DFT results

SrCu5Te6 (C2/m) | r2SCAN | computed energy gap: 0.00 eV
rhombohedral copper stannate (R-3, rhombohedral) | r2SCAN+rVV10 | total magnetic moment per atom: 0.20 μB per atom